We ran r2SCAN+rVV10 on the etch step (*Si)2(*SiH)SiH + H(g) → (*Si)(*SiH)SiH2 + *Si (H• breaking the Si-Si back bond; doped with As; As in place of a subsurface Si, two bonds from the site) on dimerized Si(100)-(2×1) with one terminal Si-H bond per dimer atom (in-plane cell area of 1.18 nm²) (remark: this method missed its lab check on barriers; for very heavy doping, and the dopant's effect is uncertain by about 0.1 eV; no saddle was found; semilocal DFT tends to lower or remove radicals' barriers) and found that its reaction barrier relative to the initial structure of the pathway is 0.00 eV.
We ran r2SCAN+rVV10 on the etch step (*O)2SiF2 + HF(g) + HF(g) → (*O)SiF3 + *OH + HF(g) (HF breaking the Si-O back bond, with a second HF as the proton's relay) on α-quartz SiO2(0001) at a coverage of 9.7 F nm⁻² (in-plane cell area of 1.44 nm²) (remark: this method missed its lab check on barriers) and found that its ΔE‡ relative to the adsorbed reactants is 0.87 eV, its barrier height relative to the separated reactants is 0.24 eV and its E_a,rev (from adsorbed products) is 0.71 eV.
We ran optB88-vdW//r2SCAN+rVV10 on the reaction Hf(NMe2)4 → Hf(NMe2)3* + NMe2* (with further changes of bonds; Hf(NMe2)4 = tetrakis(dimethylamido)hafnium) on hydroxylated monoclinic HfO2(-111), with 2.3 terminal OH and 2.3 bridging OH per nm² (1.31 nm² cell) (remark: r2SCAN+rVV10 missed its lab check on barriers) and found that its transition-state energy relative to the adsorbed state is 0.69 eV and its TS energy relative to separated reactants is -2.09 eV.
We ran ωB97M-V//r2SCAN+rVV10 on the reaction H* + H* → H2(g) (recombinative desorption) at the two atoms of one dimer (Ge-H and Ge-H) on H-covered Si(001)-2×1, with its top layer of Ge (surface supercell of 2.36 nm²) (remark: r2SCAN+rVV10 missed its lab check on barriers) and found that its activation energy barrier (E_a) is 2.61 eV and its E_a,rev (from adsorbed products) is 1.04 eV.